crystal	symmetry	method	result	expt.
CaNi4Si	P-6m2	r2SCAN meta-GGA	formation energy per atom -0.34 eV/atom	-
RbSbO2	C2/c	r2SCAN meta-GGA	ρ 4.68 g cm⁻³	-
CaCuGe	P63/mmc	r2SCAN meta-GGA	formation energy per atom -0.49 eV/atom	-
Li3AgAl4Te8	P-4	r2SCAN meta-GGA	computed band gap 2.61 eV	-
AgCaTeF	P4/nmm	r2SCAN+rVV10 with independent particles and HSE06's gap	ion-clamped dielectric constant within the independent-particle approximation (IPA) 6.52; spread in the absorption edge across light polarizations 0.86 eV; theoretical maximum solar cell efficiency for a film 500 nm thick 15.7 %; absorption coefficient at 589 nm 0.00 per μm	-
CuSi2I3	P-3m1	HSE06+D3	formation energy per atom -0.20 eV/atom	-
Si8BSb	I-4	r2SCAN meta-GGA	formation energy per atom 0.07 eV/atom	-
TlBa2Nb3O10	P4/mmm	r2SCAN meta-GGA	minimum energy separation to the next conduction band for states near the CBM 0.48 eV; smallest separation ΔE_min to the next band for near-edge hole states 0.00 eV; energy separation between the CBM and the opposite-spin conduction band edge 0.00 eV; energy separation between the VBM and the opposite-spin valence band edge 0.00 eV	-
B1 strontium monoxide	-	r2SCAN meta-GGA	electron effective mass m* 0.52 m_0	electron mass = 0.77 m_e (polaron, Hall mobility)
BaMgH4	Cmcm	r2SCAN, of the electrons alone, at long wavelengths	refractive index anisotropy (Δn) 0.055; optical refractive index 2.044	-
Cu3I2Cl	Imm2	r2SCAN+D4, averaged at 300 K	⟨m_h*⟩ 1.00 m_0	-
Zr3I2Br4	Cm	vdW-DF-cx	average volume per atom 26.6 Å³/atom	-
Ge2PoO6	P-31m	HSE06 hybrid DFT	computed smallest valence-to-conduction band separation at the same k-point 4.16 eV; ρ 7.38 g cm⁻³; ΔE vs. competing phases -3 meV per atom	-
rubidium hexaboride	Pm-3m	r2SCAN meta-GGA	ρ 3.22 g cm⁻³; ΔE vs. competing phases -9 meV per atom; atomisation energy per atom 5.42 eV/atom; density of states at the Fermi level 0.19 per eV per atom	-
Li2AlBS4	I-4	r2SCANh	computed smallest valence-to-conduction band separation at the same k-point 4.08 eV; ρ 2.16 g cm⁻³	-
TbInTa2O8	P2	r2SCAN meta-GGA	average volume per atom 12.4 Å³/atom	-
TaOs	Cmmm	r2SCAN meta-GGA	ρ 19.26 g cm⁻³; atomisation energy per atom 8.38 eV/atom; density of states at the Fermi level 0.86 per eV per atom	-
LuMgAl	P-62m	r2SCAN meta-GGA	magnetization M 0.00 μ_B/atom	-
SrSnGeO5	C2/c	HSE06 hybrid DFT	computed smallest valence-to-conduction band separation at the same k-point 4.43 eV; ρ 5.49 g cm⁻³; ΔE vs. competing phases -17 meV per atom	-
lithium metaarsenite	Iba2	r2SCAN meta-GGA	ρ 3.28 g cm⁻³; atomisation energy per atom 4.25 eV/atom	-
Ti3Au2C2	R-3m	r2SCAN meta-GGA	r2SCAN resistivity of a square wire of width 8 nm at 300 K 51.0 μΩ-cm	-
NaAuF4	P4/mbm	r2SCAN meta-GGA	formation energy per atom -1.90 eV/atom	-
Mo5SiP2	I4/mcm	r2SCAN, from the Fermi surface	average Drude plasma frequency 3.87 eV	-
CaAcTl2	Fm-3m	anisotropic Eliashberg theory in PBEsol	anisotropic Eliashberg T_c 2.2 K	-
lithium scandium tetrafluoride	P2/c	r2SCAN meta-GGA	shear modulus μ 28.2 GPa; Young's modulus 71.4 GPa	-
IrTeI	Pmmn	r2SCAN+rVV10	computed band gap 0.00 eV	-
Pt2TeBr2	I-4m2	r2SCAN+D4	average volume per atom 26.8 Å³/atom	-
TaPt2	Immm	DFT (PBEsol)	lowest principal resistivity ρ_min at 300 K (phonon scattering only) 7.07 μΩ-cm; resistivity anisotropy ρ_max/ρ_min 5.00; phonon-limited electrical resistivity at 77 K from the Ziman formula 2.16 μΩ-cm; phonon-limited TCR at 300 K 0.35 % per K; τ_Drude(300 K) 10.7 fs; unscreened plasma energy ħω_p calculated with the PBEsol functional 6.13 eV	-
Nd8Ti9O24S6	C2/m	r2SCAN meta-GGA	high-frequency dielectric constant 5.89; lowest optical phonon frequency -122 cm^-1; highest zone-centre phonon wavenumber with the longitudinal-optical (LO) correction 950 cm^-1; maximum principal value of the titanium Born effective charge tensor 9.36 e; maximum principal refractive index n_max 2.45	-
Ra2LaTaO6	R-3	HSE06 hybrid DFT	average volume per atom 16.6 Å³/atom	-
MgBe2Cl6	C2	r2SCAN+rVV10	average volume per atom 22.2 Å³/atom	-
CsNaO	P21/c	r2SCAN+rVV10	mean refractive index change per unit pressure 10.79 10⁻³ per GPa; maximum stress-optic coefficient 29.8 per TPa; highest AO figure of merit for longitudinal acoustic waves 13.29 10⁻¹⁵ s³/kg; highest value of the Brillouin figure n⁷p²/(ρv) 132.9 10⁻⁹ m² s/kg	-